Computed values

According to PBEsol, the C_i^{0} defect in Co5Ag3 [P2/m, No. 10] (32-atom cell) has a D(E) averaged from about 0.4 eV below to about 0.4 eV above EF of 1.086 states/eV per atom, a spin polarisation near the Fermi level of -67.46 %, a net spin magnetic moment per cell of 31.5 Bohr magnetons and a maximum atom-resolved spin moment of 1.776 Bohr magnetons.
According to r²SCAN, a neutral Ca-on-Bi antisite in Ca4PtBiO [I4mm] (35-atom cell) has a D(E) averaged from about 0.4 eV below to about 0.4 eV above EF of 0.399 states/eV per atom.
According to HSE06, the In_Mg defect in SrMgCu2Ga2 [C2/m, No. 12] (1 in 4) has a D(E) averaged from about 0.4 eV below to about 0.4 eV above EF of 0.323 states/eV per atom.
At the rVV10 level, mitrofanovite Pt3Te4 shows a D(E) averaged from about 0.4 eV below to about 0.4 eV above EF of 0.374 states/eV per atom.
According to PBEsol, a neutral Pt-on-Ti antisite in ZrTi2Pt9 [P4/mmm] (24-atom cell) (remark: doubtful: the average over energy may be far from the value at the Fermi level itself, and can even change the other way) has a D(E) averaged from about 0.4 eV below to about 0.4 eV above EF of 0.544 states/eV per atom.
At the MS-PBEl level, A15 V3Au [Pm-3n] shows a D(E) averaged from about 0.4 eV below to about 0.4 eV above EF of 1.328 states/eV per atom.
At the PBEsol level, the V_Bi^{0} defect in RhBi4 [C2/m, No. 12] (30-atom cell) shows a D(E) averaged from about 0.4 eV below to about 0.4 eV above EF of 0.532 states/eV per atom.
According to HSE06, the As_Si defect (site 1 of 5) in VMo4Si10 [I4/mmm, No. 139] (10% As) has a D(E) averaged from about 0.4 eV below to about 0.4 eV above EF of 0.089 states/eV per atom.
According to HISS, P substituting for C (site 1 of 2) in Nb4AlC3 [P63/mmc] (4.17% P) has a D(E) averaged from about 0.4 eV below to about 0.4 eV above EF of 0.265 states/eV per atom.
According to r2SCAN+SOC, the Ta_Mo defect in A15 trimolybdenum silicide [Pm-3n, No. 223] (1 in 24) has a D(E) averaged from about 0.4 eV below to about 0.4 eV above EF of 0.455 states/eV per atom.
According to vdW-DF-C09, Li substituting for Mg in Sr4Mg3 [Cmmm] (1 in 12) has a D(E) averaged from about 0.4 eV below to about 0.4 eV above EF of 1.004 states/eV per atom.
At the PBEsol level, Ga substituting for Ge in Pd7AlGe2 [I4/mmm] (1 in 6) shows a D(E) averaged from about 0.4 eV below to about 0.4 eV above EF of 0.283 states/eV per atom.
At the PBEsol level, the Ta_Nb^{0} defect in TiTa2NbC3 [R3m, No. 160] (28-atom cell) shows a D(E) averaged from about 0.4 eV below to about 0.4 eV above EF of 0.466 states/eV per atom.
At the optPBE-vdW level, the V_Te^{0} defect (site 2 of 3) in Hf2TiTe6 [P-3m1, No. 164] (36-atom cell) shows a D(E) averaged from about 0.4 eV below to about 0.4 eV above EF of 0.450 states/eV per atom.
According to r²SCAN, the Cu_Ti defect in Ti2C (dititanium carbide) [I4_1/amd, No. 141] (1 in 16) has a D(E) averaged from about 0.4 eV below to about 0.4 eV above EF of 0.604 states/eV per atom.
At the rMS-RPBEl level, Mg2Pd9In [P4/mmm] shows a D(E) averaged from about 0.4 eV below to about 0.4 eV above EF of 0.836 states/eV per atom.